{"compound": "(1 1 0)-oriented LaZn4 surface", "space_group": "Cmcm, orthorhombic", "system": "10.6 Å slab", "method": "HSE06 hybrid DFT", "remark": "doubtful: it includes the strain energy of another functional's geometry", "surface formation energy [J/m2]": 1.0}
{"compound": "KLiCu2Cl4", "space_group": "I222", "system": "neutral Li-on-Cu antisite, 32-atom cell", "method": "HSE06 hybrid DFT", "theoretical max. energy gap near EF [eV]": 3.797, "theoretical energy of the lowest unoccupied state relative to the highest occupied state [eV]": 3.797}
{"compound": "TaFeB4", "space_group": "P6/mmm, hexagonal", "method": "DFT-LDA", "density of states within about 0.4 eV of the Fermi energy [states/eV per atom]": 0.404}
{"compound": "wurtzite-derived Mg2SbN3", "space_group": "Cmc21", "system": "(100) surface, 10.3 Å film", "method": "DFT (PBEsol)", "surface formation energy [J/m2]": 1.3}
{"compound": "Sn2Ge4Te7", "space_group": "R-3m", "system": "Si substituting for Ge (site 2 of 2), 1 in 16", "method": "r²SCAN+rVV10", "substitution energy [eV]": 0.5}
{"compound": "(1 1 0)-oriented Ca2Ta2O7 surface", "space_group": "C2/m, monoclinic", "system": "10.9 Å slab", "method": "AM05", "remark": "doubtful: it includes the strain energy of another functional's geometry", "surface formation energy [J/m2]": 0.8}
{"compound": "InGaAlSb3", "space_group": "Pm, monoclinic", "system": "cadmium substituting for aluminum (site 2 of 2), 1/4 substitution", "method": "DFT-LDA", "remark": "doubtful: it includes the strain energy of another functional's geometry", "substitution energy [eV]": 0.7}
{"compound": "RbAgHgSe2", "space_group": "C2/m", "system": "Ni substituting for Ag, 1 in 6", "method": "HSE06 hybrid DFT", "theoretical energy of the lowest unoccupied state relative to the highest occupied state [eV]": 0.723, "M_tot per cell [μ_B]": 1, "maximum local spin moment [μ_B]": 0.948}
{"compound": "KMg4Sb3", "space_group": "P4/mmm, tetragonal", "system": "calcium substituting for magnesium, 1/16 substitution", "method": "DD-r²SCANH", "theoretical max. energy gap near EF [eV]": 1.531, "theoretical energy of the lowest unoccupied state relative to the highest occupied state [eV]": 1.531}
{"compound": "L12 FePd3", "space_group": "Pm-3m", "method": "rev-vdW-DF2", "remark": "doubtful: the average over energy may be far from the value at the Fermi level itself, and can even change the other way", "density of states within about 0.4 eV of the Fermi energy [states/eV per atom]": 1.084, "near-EF spin polarization [%]": -51.70}
{"compound": "TiTaSb", "space_group": "I4/mmm, tetragonal", "method": "DFT (PBEsol)", "density of states within about 0.2 eV of the Fermi energy [states/eV per atom]": 0.624, "polycrystalline shear modulus in the Voigt-Reuss-Hill approximation [GPa]": 36.93, "Hill Young's modulus EH [GPa]": 101.8, "single-crystal elastic constant C11 [GPa]": 156.9, "single-crystal elastic constant C12 [GPa]": 145.7, "single-crystal elastic constant C13 [GPa]": 93.39}
{"compound": "ZnPo", "space_group": "F-43m", "system": "(110) surface, 11.1 Å film", "method": "HISS", "E_vac − E_CBM [eV]": 3.7}
{"compound": "tetragonal LaVO4", "space_group": "I41/amd", "system": "Ta substituting for La, 1 in 6", "method": "DFT (PBEsol)", "M_tot per cell [μ_B]": 1.938, "maximum local spin moment [μ_B]": 0.572}
{"compound": "(11-20)-oriented LaPdAs surface", "space_group": "P63/mmc, hexagonal", "system": "6.5 Å slab", "method": "r2SCAN meta-GGA", "remark": "doubtful: the gap is so narrow that the bands may be crossed or inverted", "theoretical energy band gap [eV]": 0.1}
{"compound": "Ag2O3", "space_group": "Fdd2, orthorhombic", "method": "HSE06 hybrid DFT", "theoretical energy band gap [eV]": 1.9}
{"compound": "Mo2Se3Te", "space_group": "Imm2, orthorhombic", "system": "bismuth substituting for molybdenum (site 2 of 3), doped with 12.5% bismuth", "method": "r²SCAN+rVV10", "unit-cell edge length a [Å]": 3.477, "lattice parameter b [Å]": 26.54, "unit-cell parameter c [Å]": 6.018, "⟨dNN⟩ (dopant site, 6-fold coordination) [Å]": 2.770, "relative change in mean atomic volume [%]": 4.875}
{"compound": "MgSnF6", "space_group": "R-3, rhombohedral", "method": "HSE06 hybrid DFT", "theoretical direct band gap [eV]": 7.694}
{"compound": "ScZrSi", "space_group": "P4/nmm", "method": "vdW-DF2", "density of states within about 0.4 eV of the Fermi energy [states/eV per atom]": 0.806}
{"compound": "Hf3ZrTi2N6", "space_group": "P4/mmm, tetragonal", "system": "neutral zirconium on the titanium site, 48-atom supercell", "method": "rMS-RPBEl", "density of states within about 0.4 eV of the Fermi energy [states/eV per atom]": 0.370}
{"compound": "NiAu5In4", "space_group": "C2/m, monoclinic", "method": "MACE-MPA-0 (machine-learned potential)", "ΔEf [eV per atom]": -0.2}
{"compound": "Ag5Cu", "space_group": "P4/mmm", "system": "(110) surface, 6.0 Å film", "method": "r2SCAN meta-GGA", "remark": "doubtful", "density of states within about 0.2 eV of the Fermi energy [states/eV per atom]": 0.337}
{"compound": "HfTaS2Se2", "space_group": "C2/m, monoclinic", "system": "two-dimensional (2D) nanosheet, 2-layer stack", "method": "MS0", "density of states within about 0.2 eV of the Fermi energy [states/eV per atom]": 0.382}
{"compound": "Hf2Nb2CoNiGe4", "space_group": "Cm, monoclinic", "method": "PET-OMat-S (machine-learned potential)", "volume per atom [Å^3/atom]": 16}
{"compound": "BaPd6Ge4", "space_group": "P-6m2, hexagonal", "system": "neutral germanium self-interstitial, 33-atom supercell", "method": "DFT (PBEsol)", "density of states within about 0.4 eV of the Fermi energy [states/eV per atom]": 0.423}